Calculated properties

| crystal | symmetry | system | method | remark | result |
|---|---|---|---|---|---|
| Sc6OsBi2 | P-62m | - | r2SCAN meta-GGA | - | calculated density 6.95 g/cc; decomposition energy (negative if stable) -23 meV per atom; E_coh 4.70 eV atom⁻¹; density of states at the Fermi energy 0.81 per eV per atom |
| rhombohedral Nd5Mg | R32 | - | r2SCAN meta-GGA | - | intraband plasma energy at the r2SCAN level 2.15 eV; r2SCAN square-wire resistivity ρ (w = 8 nm, T = 300 K) 166.7 μΩ·cm; electrical resistivity due to phonon scattering at 77 K, calculated with Ziman's formula and the r2SCAN functional 42.74 μΩ·cm; electron transport lifetime τtr at 300 K (Drude model, r2SCAN) 5.6 fs; temperature coefficient of the phonon-limited resistivity at 300 K in r2SCAN 0.340 % per K; r2SCAN electrical resistivity anisotropy ratio (max/min) 1.52 |
| orthorhombic Cu2VO5 | Pnnm | - | r2SCAN+U | - | max. atomic moment 0.67 μB |
| monoclinic SrLaMgTaO6 | Pc | (10-1) facet | r2SCAN+rVV10 | - | E_surf 1.6 J/m² |
| cubic NaAc3Se4 | Pm-3m | - | r2SCAN+rVV10 | - | average volume per atom 31 A^3/atom |
| Sc5Ga2Bi2 | Cmce | - | r2SCAN+rVV10 | - | formation enthalpy -0.8 eV atom⁻¹ |
| orthorhombic RbPO2F2 | Pnma | (210) facet | r2SCAN meta-GGA | - | E_surf 0.1 J/m² |
| tetragonal CuMg2InSe4 | I-42m | - | r2SCANh | - | net spin moment 0.0 μ_B/atom |
| rhombohedral BiInS2 | R-3m | (0001) facet | r2SCAN+rVV10 | - | E_surf 0.3 J/m² |
| ilmenite-type CaPbO3 | R-3 | - | r2SCAN+U | - | formation enthalpy -2.1 eV atom⁻¹ |
| Pd6Ag2S | Fm-3m | - | r2SCAN meta-GGA | - | net spin moment 0.0 μ_B/atom |
| MgAl2O4 spinel | Fd-3m | - | r2SCAN with the gap of HSE06, with independent particles | - | highest principal refractive index n_max (λ → ∞) 1.67; oscillator energy in the single-oscillator model of refractive index dispersion 14.0 eV |
| Ti3Zn2O | P4132 | - | r2SCAN+rVV10 | the magnetic order is undecided | max. atomic moment 0.30 μB; saturation magnetisation μ_0M_s 0.22 T; abs((N_↑ − N_↓)/(N_↑ + N_↓)) at EF 39 %; ferromagnetic stabilization energy relative to the lowest competing magnetic order 2 meV per magnetic atom |
| monoclinic Sr2TiO(AsO4)2 | P21/c | - | HSE06 hybrid DFT | - | calculated lowest direct bandgap 5.01 eV; calculated density 4.64 g/cc; decomposition energy (negative if stable) -10 meV per atom |
| monoclinic MgAg3Al | P21/c | (010) facet | r2SCAN meta-GGA | - | electron work function 4.1 eV |
| Mn3Fe13 | Amm2 | - | r2SCAN meta-GGA | - | K0 133 GPa |
| Sr2YSbO6 | P21/c | - | HSE06 hybrid DFT | - | formation enthalpy -2.8 eV atom⁻¹ |
| monoclinic Na2Mg2Si5O13 | C2/m | temperature: 300 | r2SCAN meta-GGA | - | four-phonon contribution to the total scattering rate of heat-carrying phonons at 300 K (BTE, r2SCAN) 15.0 %; phonon mean free path at 50% cumulative lattice thermal conductivity at 300 K (BTE, r2SCAN) 4.8 nm |
| Ru5Rh3 | Pmm2 | (010) surface | r2SCAN+rVV10 | - | E_surf 3.0 J/m² |
| B3 BeTe | - | - | Boltzmann equation in r2SCAN+rVV10 | - | proportion of κL due to wave-like phonon tunnelling at 300 K (Boltzmann equation, r2SCAN) 0.26 %; κL anisotropy (max/min) at 300 K from the r²SCAN phonon BTE 1.00; smallest principal value of the lattice thermal conductivity tensor at 300 K from the Boltzmann transport equation with r²SCAN 83.41 W/m-K; mean relative phonon linewidth at 300 K (BTE, r2SCAN) 0.20 %; direction-averaged lattice thermal conductivity κL at 300 K from dispersion-corrected r2SCAN 83.41 W/m-K |
| trigonal MgGa2H2F6 | P-3m1 | - | BSE on r2SCAN | - | fluorine K-edge XANES linear dichroic signal 0.60 Mb; BSE core-exciton binding energy of the first F K-edge peak 3.5 eV |
| rhombohedral Nb2Cr3Al | R-3m | - | r2SCAN, with independent particles | - | imaginary refractive index k of the film at 193 nm 2.36; film refractive index at 193 nm 0.98; layer thickness d (OD = 3, λ = 193 nm) 48 nm |
| tetragonal ordered Hg0.5Cd0.5Te | P-4m2 | - | r2SCAN+rVV10 | - | shear modulus 13 GPa; modulus of elasticity 37 GPa |
| hexagonal Ti3NbMn3 | P-6m2 | - | r2SCAN meta-GGA | - | shear modulus 70 GPa; modulus of elasticity 172 GPa |